Calculated properties

Zn2AgCu (P4/mmm) by r2SCAN meta-GGA => net magnetization 0.00 μB per atom
VFeMg14O16 (Pmmm) by r2SCAN+U => net magnetization 0.00 μB per atom
Al3Pm (P63/mmc) by r2SCAN meta-GGA (remark: 4f moments left out) => net magnetization 0.00 μB per atom
CuTi2O10P2 (P21/c) by r2SCANh (remark: the magnetic order is undecided) => net magnetization 0.07 μB per atom
SnHf3O8 (P1) by r2SCAN meta-GGA => net magnetization 0.00 μB per atom
baddeleyite-type NbON by rev-vdW-DF2 => net magnetization 0.00 μB per atom
CuTiSiAs (P4/nmm) by DFT (PBEsol) => net magnetization 0.00 μB per atom
Li6Cd3In (P21/m) by r2SCAN meta-GGA => net magnetization 0.00 μB per atom
Pd6Rh7 (R-3m) by r2SCAN meta-GGA => net magnetization 0.65 μB per atom
Sc4Sb3Te (Cmmm) by r2SCAN meta-GGA => net magnetization 0.00 μB per atom
L21 GaTiFe2 by r2SCAN meta-GGA => net magnetization 0.92 μB per atom
Ti3Fe7O15 (P-1) by r2SCAN+U (remark: the magnetic order is undecided) => net magnetization 0.16 μB per atom
IrMgSb (F-43m) by r2SCAN meta-GGA => net magnetization 0.00 μB per atom
Ba2AgScO4 (P4/mmm) by r2SCAN meta-GGA => net magnetization 0.00 μB per atom
Al2La3O7 (I4/mmm) by r2SCAN meta-GGA => net magnetization 0.00 μB per atom
InAu4Sc (F-43m) by r2SCAN meta-GGA => net magnetization 0.00 μB per atom